DFT results

compound & case & method & remark & log₁₀(k/s⁻¹) at 200 °C & log₁₀(k/s⁻¹) at 300 °C & log₁₀(k/s⁻¹) at 400 °C \\
\hline
inward diffusion of O at the W(110) surface & the most weakly bound atom of an adsorbed layer of 5.3 O atoms/nm² (3 per cell), with the others left on the surface, from its most stable site on the surface to that up to 2.15 Å deep & r2SCAN+rVV10 + harmonic transition-state theory on rescaled rev-vdW-DF2 geometries and vibrations & not checked against measurements; the saddle leads to a state with another adatom moved & -34.1 & -25.9 & -20.1 \\